{"formula": "CsLi3S2", "sg": "C2/m", "xc": "r2SCAN meta-GGA", "magnetic moment per atom [Bohr magnetons per atom]": 0.00}
{"formula": "monoclinic Os3Be7B7", "sg": "No. 8", "xc": "r2SCAN meta-GGA", "magnetic moment per atom [Bohr magnetons per atom]": 0.00}
{"formula": "RuOF2", "sg": "C2221", "xc": "r2SCAN meta-GGA", "magnetic moment per atom [Bohr magnetons per atom]": 0.00}
{"formula": "orthorhombic ZrI3", "sg": "No. 58", "xc": "r²SCAN+D4", "magnetic moment per atom [Bohr magnetons per atom]": 0.00}
{"formula": "monoclinic YO(OH)", "sg": "No. 6", "xc": "r²SCAN+rVV10", "magnetic moment per atom [Bohr magnetons per atom]": 0.00}
{"formula": "tetragonal Mg2Ni4GeO8", "sg": "No. 139", "xc": "r²SCAN+U", "magnetic moment per atom [Bohr magnetons per atom]": 0.00}
{"formula": "triclinic K3CrOF5", "sg": "No. 2", "xc": "r²SCAN+U", "magnetic moment per atom [Bohr magnetons per atom]": 0.00}
{"formula": "SrMn2Sb2", "sg": "P-3m1", "xc": "r2SCAN meta-GGA", "magnetic moment per atom [Bohr magnetons per atom]": 0.00}
{"formula": "triclinic Pb2MnNbO6", "sg": "No. 1", "xc": "r²SCAN+U+rVV10", "magnetic moment per atom [Bohr magnetons per atom]": 0.00}
{"formula": "monoclinic RbAlGe2O6", "sg": "No. 12", "xc": "r2SCAN meta-GGA", "magnetic moment per atom [Bohr magnetons per atom]": 0.00}
{"formula": "Hg3V2O8", "sg": "R-3m", "xc": "r2SCAN meta-GGA", "magnetic moment per atom [Bohr magnetons per atom]": 0.00}
{"formula": "Gd2CoGa3", "sg": "P6/mmm", "xc": "r2SCAN meta-GGA", "magnetic moment per atom [Bohr magnetons per atom]": 2.29}